Calculated properties

Q: What does GGA-PBE give for Ge3Si3N8 (Imm2) (+0.75% biaxial strain in the (100) plane)?
A: The cell volume per atom is 9.4 Å³/atom.

Task: estimate the GGA-PBEsol result for VNbC2 (P-6m2) (-1% biaxial strain in the (0001) plane) (remark: without LO-TO splitting).
Answer: highest phonon wavenumber at q = 0 (without LO–TO splitting) 666 cm^-1

Q: What does GGA-PBEsol give for L12 TiCo3 (Pm-3m) (-3% biaxial strain in the (110) plane, other dimensions held)?
A: The mean nearest-neighbour distance is 2.430 Å, the smallest first-neighbour distance of titanium is 2.430 Å and the distance from titanium to the furthest atom in its first coordination sphere is 2.505 Å.

Task: estimate the Tersoff (force field) result for ordered Ge₀.₃₁₂₅Si₀.₆₈₇₅ (Pm) ((010) biaxial strain, ε∥ = +2%, ε⊥ = 0).
Answer: strain energy Es 10.97 meV/atom and ⟨σ∥⟩ (tension positive) 4.028 GPa

Task: estimate the PBE+D3(BJ) result for Nb₃Se₂Te₄ (P3m1).
Answer: crystallographic density Dx 7.380 g/cm3, mean nearest-neighbour distance 2.704 Å, unit-cell parameter a 3.555 Å, unit-cell parameter c 19.47 Å and average distance from the Nb site to its 6 nearest neighbors 2.727 Å

Task: estimate the LDA result for hcp Ag (P63/mmc) (-1% uniaxial strain along [0001]).
Answer: DOS near EF (about ±0.2 eV) 0.283 states/eV per atom, strain energy Es 0.656 meV/atom and uniaxial tensile stress (negative in compression) -1.373 GPa

Q: What does GGA-PBEsol give for ordered Ge₀.₅Sn₀.₅PbC (P3m1)?
A: The DOS near EF (about ±0.2 eV) is 0.397 states/eV per atom.

Q: What does LAK give for WMo (Cmmm) (+1.5% biaxial strain in the (010) plane)?
A: The calculated bandgap is 0.00 eV.

Q: What does HSE give for a sheet of HfSnSe2S2 (-1.6% uniaxial strain in its plane, at right angles to a shortest lattice vector) (remark: doubtful)?
A: The E_vac − E_CBM is 6.19 eV.

Task: estimate the r²SCAN result for SrMg3 (P63/mmc).
Answer: unit-cell parameter a 7.250 Å, unit-cell parameter c 5.290 Å, crystallographic density Dx 2.214 g/cm3, mean nearest-neighbour distance 3.280 Å, smallest first-neighbour distance of magnesium 3.196 Å and distance from magnesium to the furthest atom in its first coordination sphere 4.054 Å

Q: What does LDA give for TaNb₂Ru₉ (P4/mmm) (uniaxially strained by -0.8% along [110])?
A: The DOS near EF (about ±0.4 eV) is 1.117 states/eV per atom.

Task: estimate the GGA-PBE result for stishovite (SiO2) (P42/mnm).
Answer: enthalpy of formation -2.53 eV/atom
Experimentally, SiO2 (P42/mnm) has a formation enthalpy of -874.4 kJ/mol (stishovite, 298 K).

Q: What does GGA-PBE give for BaFCl (P4/nmm)?
A: The calculated bandgap is 5.45 eV.

Task: estimate the PBE+U result for GdLaB12 (P4/mmm).
Answer: magnetization M 0.00 μB per atom

Q: What does LAK give for potassium trichlorocadmate (Pm3̄m)?
A: The calculated bandgap is 2.97 eV.

Task: estimate the GGA-PBE result for ZrNbN₂ (P6̄m2) (uniaxially strained by +3% along [112̄0]).
Answer: cell volume per atom 11.6 Å³/atom

Task: estimate the rev-vdW-DF2 result for ordered W₀.₂₅Mo₀.₇₅Te₂ (Imm2) (uniaxially strained by +1% along [001]).
Answer: calculated minimum direct energy gap 0.930 eV

Q: What does r²SCAN give for ordered Ba₀.₅Sr₀.₅ZrO₃ (P4/mmm) (shear strain of +3.6% between the [100] and [001] directions) (remark: doubtful)?
A: The reciprocal of the direction-averaged inverse hole effective mass is 1.297 m0.

Q: What does PET-OMat-S (machine-learned potential) give for MnCo₃PbGa₃ (R3) ((0001) in-plane biaxial strain of +2%) (remark: doubtful: it relaxed to a cell whose proportions differ from the given one's by over 8%)?
A: The cell volume per atom is 15.1 Å³/atom.

Q: What does GGA-PBEsol give for Ta₆Mo (C2/m) (uniaxially strained by +3% along [010])?
A: The DOS near EF (about ±0.2 eV) is 1.110 states/eV per atom, the strain energy Es is 8.822 meV/atom and the uniaxial tensile stress (negative in compression) is 5.476 GPa.

Task: estimate the GGA-PBEsol result for Ga₂AlP₃ (I4̄m2) ((110) in-plane biaxial strain of +2%).
Answer: strain energy Es 6.376 meV/atom and ⟨σ∥⟩ (tension positive) 2.545 GPa

Q: What does SevenNet-l3i5 (machine-learned potential) give for Sc₃Ga₂AlN₆ (Cm) ((100) in-plane biaxial strain of +0.8%)?
A: The cell volume per atom is 12.7 Å³/atom.

Q: What does PET-OMat-S (machine-learned potential) give for NaLaVO₄ (I4mm)?
A: The isotropic shear modulus μ (Hill approximation) is 53.89 GPa, the Young's modulus (Voigt–Reuss–Hill average) is 140.9 GPa, the second-order elastic constant C11 is 207.9 GPa, the second-order elastic constant C12 is 45.58 GPa, the second-order elastic constant C13 is 102.5 GPa and the second-order elastic constant C33 is 186.0 GPa.

Task: estimate the GGA-PBE result for LaLuNb2O8 (C2).
Answer: cell volume per atom 13.1 Å³/atom

Q: What does GGA-PBEsol give for ZrTa2C3 (C2/c)?
A: The calculated bandgap is 0.00 eV.

Q: What does GGA-PBE give for WMoCo6 (P-6m2) (at 20 GPa)?
A: The DOS near EF (about ±0.2 eV) is 0.736 states/eV per atom, the spin polarization near EF is -6.49 % and the largest single-site spin moment (m_max) is 0.314 μB.

Task: estimate the GGA-PBE result for beta-strontium disilicide (I4₁/amd) ((110) in-plane biaxial strain of -1.5%).
Answer: DOS near EF (about ±0.2 eV) 0.302 states/eV per atom, strain energy Es 4.623 meV/atom and ⟨σ∥⟩ (tension positive) -2.200 GPa

Q: What does PET-OMat-S+D3(BJ) (machine-learned potential) give for sodium chromium oxide (C2/m)?
A: The cell volume per atom is 10.4 Å³/atom.

Q: What does r²SCAN give for CuAlPt2F12 (P-1)?
A: The cell volume per atom is 12.2 Å³/atom.

Q: What does LDA give for Sn2Hg6Se5Te3 (Pm) (remark: doubtful: it includes the strain energy of another functional's geometry)?
A: The enthalpy of formation is -0.13 eV/atom.

Q: What does GGA-PBE give for Ta₂NbN₃ (Cm) ((001) in-plane biaxial strain of +2%) (remark: doubtful)?
A: The DOS near EF (about ±0.2 eV) is 0.049 states/eV per atom.

Task: estimate the GGA-PBEsol result for GaScO3 (R-3).
Answer: crystallographic density Dx 5.076 g/cm3, mean nearest-neighbour distance 1.969 Å, unit-cell parameter a 5.165 Å, unit-cell parameter c 13.82 Å and average distance from the Sc site to its 6 nearest neighbors 2.117 Å